First-principles data

1. tetragonal Sc$_3$Pd$_2$ in P4/mbm, (100)-oriented surface, d$_{slab}$ = 10.9 Å: GGA-PBEsol calculated band gap 0.00 eV
2. CrP$_2$, (100)-oriented film, ~7 Å thick, outermost Cr replaced by W: BEEF-vdW calculated band gap 0.00 eV
3. trigonal YSc$_4$AlN$_6$ in P3m1: r2SCAN0 calculated band gap 2.02 eV
4. Cs2AuCuSe2 in C2/m: r2SCAN+SOC calculated band gap 1.72 eV
5. orthorhombic CuIn$_2$AsTe$_2$ in F222: HSE06 calculated band gap 0.59 eV
6. monoclinic ordered Mg$_{0.5}$Cd$_{0.5}$S$_{0.25}$Te$_{0.75}$ in Cm, (010)-oriented surface, d$_{slab}$ = 11.1 Å: TASK calculated band gap 3.25 eV
7. rhombohedral InCrO$_2$ in R$\bar{3}$m, (11$\bar{2}$0)-oriented surface, d$_{slab}$ = 7.5 Å: LDA calculated band gap 0.00 eV
8. hexagonal CaO in P6$_3$/mmc, (10$\bar{1}$1)-oriented surface, d$_{slab}$ = 8.3 Å: HISS calculated band gap 4.12 eV [experimental value: bulk CaO (rocksalt, Fm-3m): band gap = 6.9 eV]
9. tetragonal ordered HgSe$_{0.5}$Te$_{0.5}$ in I$\bar{4}$2d: r²SCAN calculated band gap 0.00 eV
10. tetragonal TlIO$_4$ in I4$_1$/a, (001)-oriented surface, d$_{slab}$ = 12.6 Å: LDA calculated band gap 2.57 eV
11. trigonal HfTaGaC in P$\bar{3}$m1, (11$\bar{2}$0)-oriented surface, d$_{slab}$ = 7.9 Å: HSE12s calculated band gap 0.00 eV
12. tetragonal BaLaFeO$_4$ in I4mm, (100)-oriented surface, d$_{slab}$ = 5.6 Å: HSE06 calculated band gap 1.88 eV